Simulation summary

CsTl4I5 (Immm) / DFT-PBEsol / shear modulus (Hill average): 5.91 GPa / Young's modulus (Hill average): 15.78 GPa / Poisson's ratio (Hill average): 0.335 / longitudinal speed of sound in a polycrystal: 1.983 km/s / transverse speed of sound in a polycrystal: 0.987 km/s
Sn2SiGe3Se12 (P1) / PET-MAD-S 1.6+D3(BJ) (machine-learned potential) / shear modulus (Hill average): 14.27 GPa / Young's modulus (Hill average): 35.61 GPa / highest zone-centre vibration of the computed cell: 446.0 cm⁻¹ / energy of mixing from SnGe2Se6 and SnSi2Se6 in the C2/c structure: -0.206 meV/atom / Poisson's ratio (Hill average): 0.247 / longitudinal speed of sound in a polycrystal: 2.985 km/s
orthorhombic Ga2PAs (Pmc21) / DFT-r2SCAN / shear modulus (Hill average): 52.19 GPa / Young's modulus (Hill average): 128.6 GPa / Poisson's ratio (Hill average): 0.232 / Vickers hardness (empirical estimate): 7.881 GPa / longitudinal speed of sound in a polycrystal: 5.610 km/s / transverse speed of sound in a polycrystal: 3.315 km/s
CsRbMgI4 (I4mm) / vdW-DF2 / shear modulus (Hill average): 4.68 GPa / Young's modulus (Hill average): 12.59 GPa / Poisson's ratio (Hill average): 0.346 / longitudinal speed of sound in a polycrystal: 2.306 km/s / transverse speed of sound in a polycrystal: 1.120 km/s / elastic Debye temperature: 103.3 K
orthorhombic Zn3TeSe2 (I212121) / SevenNet-l3i5 (machine-learned potential) / shear modulus (Hill average): 23.62 GPa / Young's modulus (Hill average): 62.41 GPa / highest zone-centre vibration of the computed cell: 203.9 cm⁻¹ / energy of mixing from ZnTe and ZnSe in the P6422 structure: 11.88 meV/atom / Poisson's ratio (Hill average): 0.321 / longitudinal speed of sound in a polycrystal: 3.948 km/s
monoclinic Zn3Cd3Te4Se2 (Cm) / PET-OMat-S (machine-learned potential) / shear modulus (Hill average): 17.54 GPa / Young's modulus (Hill average): 45.96 GPa / highest zone-centre vibration of the computed cell: 189.8 cm⁻¹ / Poisson's ratio (Hill average): 0.310 / longitudinal speed of sound in a polycrystal: 3.432 km/s / transverse speed of sound in a polycrystal: 1.800 km/s
YScSe2 (Cm) / MACE-MPA-0 (machine-learned potential) / shear modulus (Hill average): 46.79 GPa / Young's modulus (Hill average): 117.7 GPa / elastic constant C11: 125.0 GPa / elastic constant C12: 43.46 GPa / elastic constant C13: 63.16 GPa / elastic constant C33: 147.3 GPa
monoclinic Ni4Pt3CoFe (Cm) / PET-OMat-S (machine-learned potential) / shear modulus (Hill average): 88.20 GPa / Young's modulus (Hill average): 212.3 GPa / highest zone-centre vibration of the computed cell: 239.8 cm⁻¹ / energy of mixing from Co2Pt3Ni4 and Fe2Pt3Ni4 in the C2/m structure: -5.583 meV/atom / Poisson's ratio (Hill average): 0.204 / longitudinal speed of sound in a polycrystal: 4.168 km/s